Computed values

Formula; Symmetry; Case; Functional; Remark; Δρ⊥/ρ0 (orbital, averaged over three axes, Bλ = 100 T·nm) [%]; Δρ⊥/ρ0 (orbital, averaged over three axes, Bλ = 1000 T·nm) [%]; Longitudinal orbital MR (three-axis average, field × mean free path = 100 T nm) [%]; Longitudinal orbital MR (three-axis average, field × mean free path = 1000 T nm) [%]
B2 LuRh; -; r²SCAN geometry; HSE06 + Boltzmann transport with a constant mean free path; not checked against measurements; 3.4; 64; 0.29; 3.8
Sc3NiSi3; C2/m; r2SCAN structure, axes b < a < c; HSE06 + Boltzmann transport with a constant mean free path; not checked against measurements; 1.7; 44; 1.0; 26
Sr3Al2Sn2; Immm; relaxed using the r2SCAN functional, a the shortest axis and c the longest; r2SCAN + SOC + Boltzmann transport with a constant mean free path; not checked against measurements; 0.64; 33; 0.25; 9.8
SrAuCd; Pnma; r2SCAN structure, axes b < a < c; PBEsol + Boltzmann transport with a constant mean free path; not checked against measurements; 2.9; 59; 1.5; 22
Ti2Rh; I4/mmm; r2SCAN structure; HSE06 + Boltzmann transport with a constant mean free path; not checked against measurements; 0.42; 19; 0.22; 11
OsO2; Pa-3; r2SCAN structure; HSE06 + Boltzmann transport with a constant mean free path; not checked against measurements; 1.1; 44; 0.76; 21
NiB; Cmcm; after r2SCAN structural relaxation, unit cell with a < c < b; PBEsol + Boltzmann transport with a constant mean free path; not checked against measurements; 0.77; 20; 0.69; 13
Ni2ZrSn; Fm-3m; r²SCAN geometry; LAK + Boltzmann transport with a constant mean free path; not checked against measurements; 0.62; 39; 0.15; 2.5
ScRhGe; Pnma; r2SCAN-optimized geometry with lattice parameters b < a < c; LAK + Boltzmann transport with a constant mean free path; not checked against measurements; 0.75; 27; 0.33; 9.8
SrMg; Pm-3m; r²SCAN geometry; r2SCAN + SOC + Boltzmann transport with a constant mean free path; not checked against measurements; 1.8; 34; 0.37; 6.6
K3Hg11; Immm; relaxed using the r2SCAN functional, a the shortest axis and c the longest; PBEsol + Boltzmann transport with a constant mean free path; not checked against measurements; 7.3; 140; 3.9; 45
CaF2-type PtAl2; -; r²SCAN geometry; r2SCAN + SOC + Boltzmann transport with a constant mean free path; not checked against measurements; 0.20; 12; 0.14; 8.3